Computed values

| compound | space group | system | functional | remark | isotropic hyperfine interaction with the oxygen-17 nucleus [MHz] | ¹⁷O anisotropic hfi parameter (A∥ − a)/2 [MHz] | eQV_zz/h at the ¹⁷O nucleus [MHz] | net spin within the atom's Voronoi cell [electrons] |
|---|---|---|---|---|---|---|---|---|
| monoclinic HfO2 | P21/c | Sn on Hf's site next to Sn on Hf's site, charge -1, spin 1/2, about C1 symmetry, nucleus: O with 2 Hf at 2.02 to 2.10 Å and 1 Sn at 2.09 Å, 2.09 Å from the atom with the most spin | DD-PBE0 on HSE06 geometries | this charge is never the stable one | -66.0 | -9.05 | -2.81 | 0.060 |